DFT-HSE06 run on 2H-molybdenum ditelluride, Se-on-Te substitution finished: only stable charge = 0.00 e
B2GP-PLYP-D3(BJ)//ωB97X-D3(BJ) run on gaseous Ti(C5Me5), name: (pentamethylcyclopentadienyl)titanium (remark: not checked against measurements; a ground state's spin is unsure) finished: vertical ionization energy = 5.22 eV, adiabatic ionization energy = 5.17 eV, adiabatic electron affinity = 0.45 eV, anion vertical detachment energy = 0.45 eV